When a S_{O} center in β-Ga2O3 (space group C2/m, no. 12) (Wyckoff position 4i, 3-fold coordinated by Ga, average bond length 1.91 Å) is calculated with DFT-HSE06 (remark: a further charge may be stable), the max. stable charge state q is 6 e and the lowest stable charge state is 0.00 e.

When a Pt_{i} center in MgO is calculated with r2SCAN with HSE06 band edges (remark: a lower state may be missing; the guest may have taken a host atom's site; a further charge may be stable), the max. stable charge state q is 4 e.

When a S_{As} center in CuAu-ordered GaAlAs2 (ordered phase of the alloy) is calculated with DD-RSH-CAM (remark: this method missed its lab check), the max. stable charge state q is 1 e and the lowest stable charge state is 0.00 e.

We ran DFT-HSE06 on B on S's site in 3R-MoS2 (space group R3m) (on the 3a site with 3 Mo neighbours at a mean 2.40 Å) and found that its max. stable charge state q is 0.00 e and its lowest stable charge state is -1 e.

We ran DFT-HSE06 on La on Al's site in GaAl7N8 (space group Cm) (an ordered alloy, on the 2a site with 4 N neighbours at a mean 1.90 Å) and found that its max. stable charge state q is 1 e and its lowest stable charge state is 0.00 e.

We ran DD-RSH-CAM on a H_{i} center in cubic Y2O3 (remark: a lower state may be missing; this method missed its lab check) and found that its max. stable charge state q is 1 e and its lowest stable charge state is -1 e.

When a Cu_{Pb} center in tetragonal PbTiO3 (space group P4mm, no. 99) is calculated with DD-RSH-CAM (remark: this method missed its lab check), the max. stable charge state q is 0.00 e and the lowest stable charge state is -1 e.

When Au on Zr's site in HfZrO4 (space group P-1) (an ordered alloy) is calculated with r2SCAN with HSE06 band edges, the max. stable charge state q is 1 e and the lowest stable charge state is -3 e.

We ran DFT-HSE06 on a Cu_{i} center in B-Ta2O5 (space group C2/c, no. 15) (remark: a further charge may be stable; a lower state may be missing; this method missed its lab check) and found that its max. stable charge state q is 3 e and its lowest stable charge state is 0.00 e.

We ran DD-RSH-CAM on Sb on S's site in wurtzite CdS (space group P63mc) (remark: a further charge may be stable; this method missed its lab check) and found that its max. stable charge state q is 3 e and its lowest stable charge state is -1 e.

When a Mo_{In} center in InN is calculated with r2SCAN with HSE06 band edges (remark: a further charge may be stable; this method missed its lab check), the max. stable charge state q is 3 e and the lowest stable charge state is 0.00 e.

We ran r2SCAN with HSE06 band edges on a Cd_{Si} center in Si (remark: a further charge may be stable) and found that its max. stable charge state q is 0.00 e.

When an Y_{Pb} center in antiferroelectric PbZrO3 (4h lattice site, first shell of 8 O atoms, mean neighbour separation 2.73 Å) is calculated with r2SCAN with HSE06 band edges (remark: the carriers may be the host's own; a further charge may be stable; this method missed its lab check), the max. stable charge state q is 1 e.

When a W_{Ti} center in rutile (TiO2) is calculated with r2SCAN with HSE06 band edges (remark: a further charge may be stable), the max. stable charge state q is 2 e and the lowest stable charge state is 0.00 e.

We ran DD-RSH-CAM on a Na_{Cd} center in wurtzite CdSe (remark: a further charge may be stable; this method missed its lab check) and found that its max. stable charge state q is 1 e and its lowest stable charge state is -1 e.

We ran DD-RSH-CAM on interstitial Mg in Si2ON2 (space group Cmc21) (remark: a lower state may be missing; the carriers may be the host's own; a further charge may be stable; this method missed its lab check) and found that its max. stable charge state q is 2 e and its lowest stable charge state is 0.00 e.

When interstitial Fe inside the layer in free-standing monolayer 2H-WS2 is calculated with dielectric-dependent range-separated hybrid r2SCAN (remark: a further charge may be stable), the upper limit of the stable charge-state range is 1 e and the most negative stable charge state is -1 e.

We ran r2SCAN with HSE06 band edges on a Ta_{Li} center in trigonal LiNbO3 (remark: a further charge may be stable) and found that its max. stable charge state q is 4 e and its lowest stable charge state is 1 e.

When a F_{Se} center in GeAsSe (space group Pnna, no. 52) is calculated with DFT-HSE06 (remark: this method missed its lab check), the max. stable charge state q is 1 e and the lowest stable charge state is -1 e.

When an Y_{Ge} center in α-GeTe (space group R3m, no. 160) is calculated with DFT-HSE06 (remark: a further charge may be stable; this method missed its lab check), the max. stable charge state q is 1 e and the lowest stable charge state is 0.00 e.

When a Ca_{Sn} center in Zn2SnO4 (space group P4_122, no. 91) is calculated with DFT-HSE06 (remark: a charge may not be stable; the carriers may be the host's own), the max. stable charge state q is 2 e.

When a Cu_{Be} center in wurtzite BeO (space group P6_3mc, no. 186) is calculated with r2SCAN with HSE06 band edges (remark: the carriers may be the host's own; a charge may not be stable; this method missed its lab check), the max. stable charge state q is 2 e.

We ran DFT-HSE06 on a Si_{Ti} center in tetragonal BaTiO3 (remark: the perfect host is probably unstable at 0 K; the carriers may be the host's own; a charge may not be stable) and found that its max. stable charge state q is 2 e.

When a Ge_{In} center in ZnInGaO4 (space group R3m, no. 160) is calculated with r2SCAN with HSE06 band edges (remark: this method missed its lab check), the max. stable charge state q is 1 e and the lowest stable charge state is 0.00 e.